Simulation summary

Task: estimate the HISS result for a Ge dangling bond (backed by two Si and one Ge) with added NH2 near the interface of SiO2 on relaxed Si0.25Ge0.75(001) (in the Si0.25Ge0.75, 1.4 Å away from interface 1) (remark: one site in one model; the site was built around H, so may be tight; a lower structure may be missing; the passivant also bonds to other atoms; its depth differs with its charge; not checked against measurements).
Answer: E_bind (>0 = bound) relative to free NH2•, charge 0 before and after 2.75 eV, E_b(NH2) relative to the isolated NH2 radical, E_b > 0 if bound, E_F = E_V of Si0.25Ge0.75 2.70 eV, binding energy of NH2 relative to the free radical (positive = bound), Fermi energy at the Si0.25Ge0.75 gap centre 2.75 eV and NH2 removal energy to a free NH2 radical with E_F at the Si0.25Ge0.75 conduction-band minimum 2.42 eV